Simulation summary

rhombohedral SnS2 (space group R-3m) by rVV10 => energy relative to the 1T phase 0.60 meV/atom
cubic HfS2 (space group Fd-3m) by DFT-LDA => energy relative to the 1T phase 13.28 meV/atom